Simulation summary

Task: estimate the DFT-PBEsol result for Sr$_2$AlTaSe$_6$ in C2/m, no. 12.
Answer: average of the 2 shortest interatomic distances from the Se site 2.548 Å